Calculated properties

crystal & symmetry & functional & effective mass of electrons [m0] \\
\hline
orthorhombic FrCs$_3$CuBr$_3$ & Amm2, No. 38 & PBEsol & 0.56 \\